First-principles data

compound & system & functional & remark & result \\
\hline
a-InGaZnO (In:Ga:Zn = 5:1:3) & In atom (bonded to 6 O; 3.82 Å from the defect) at an O vacancy with one H 2.5 Å away (charge -1; as H on metal; the missing O was bonded to 3 In and 1 Zn; the metals nearest to the vacant site are In at 1.6 Å, In at 1.8 Å, Zn at 2.7 Å, In at 2.7 Å and In at 3.3 Å) & r²SCAN & such values missed their lab check, which had only other elements; a learned potential made the glass; metals trap two of the electrons, and in HSE06 such forms are almost never as stable as charge +1 & quadrupole coupling C_Q of ¹¹⁵In -41 MHz; field-gradient asymmetry η 0.82 \\
a-InGaZnO (In:Ga:Zn = 1:4:1) & In atom (bonded to 5 O; 2.82 Å from the defect) at interstitial H (charge -1; as a hydroxyl; nearest metals Ga at 2.4 Å, Zn at 2.5 Å, Ga at 2.8 Å, In at 2.8 Å and Zn at 3.0 Å) & LAK on r2SCAN geometries & such values missed their lab check, which had only other elements; a learned potential made the glass; metals trap two of the electrons, and in HSE06 such forms are almost never as stable as charge +1 & quadrupole coupling C_Q of ¹¹⁵In -140 MHz \\